[DFT-PBEsol] amorphous SiO2 with 4.1 OH per nm², band of the Si-O stretch of OH bonded to Si (mixed with the motion of the slab's own bonds; the lower in wavenumber of 2 such; 4 modes per cell) at the reacting site before the step O-H* + SiMe2(NMe2)2 → O-SiMe(NMe2)2* + CH4, 1.5 nm² cell (remark: one small patch, and a learned potential made the glass): average length of the stretching bonds = 1.632 Å